When the Cu_Zn–Li_i pair in ZnO (charge +1, spin 1/2, about C1 symmetry, nucleus: Zn with 4 O at 1.90 to 2.03 Å and 1 Li at 2.42 Å, 3.49 Å from the atom with the most spin) is calculated with PBEsol on HSE06 geometries, the ⁶⁷Zn quadrupolar coupling constant C_Q is -17.1 MHz and the N↑ − N↓ in the atom's Voronoi cell is 0.002 electrons.